DFT results

amorphous SiO₂ with 4.1 OH/nm², bis(tert-butylimido)bis(dimethylamido)molybdenum adsorbed on a full inhibitor layer of trimethoxy(propyl)silane (bound by Si(nPr)(OMe)3 + H* → SiC5H13O2* + CH4O; 2.8 per nm²), surface cell area 1.45 nm²
functional: transition-state theory on HSE06-D3(BJ)//r²SCAN+rVV10
remark: not checked against measurements; one patch of a glass that a learned potential made; the slab has a lower form; with estimated vibrations
decadic logarithm of the molecular desorption rate constant in s⁻¹ at 150 °C: 11.4

bare TiN(100) surface, tricarbonyl(trimethylenemethane)ruthenium adsorbed on a full inhibitor layer of ethanethiol (bound by EtSH → C2H5S* + ½ H2; 5.0 per nm²), surface cell area 1.78 nm²
functional: transition-state theory on optB88-vdW//r²SCAN+rVV10
remark: not checked against measurements; its electronic state is in doubt; with estimated vibrations
decadic logarithm of the molecular desorption rate constant in s⁻¹ at 150 °C: 12.5

Si(110) covered by a monolayer of hydrogen (one atom bound to each uppermost Si), (tert-butyl)phosphine adsorbed, surface cell area 1.25 nm²
functional: transition-state theory on ωB97M-V//r²SCAN+rVV10
remark: not checked against measurements
decadic logarithm of the molecular desorption rate constant in s⁻¹ at 150 °C: 12.7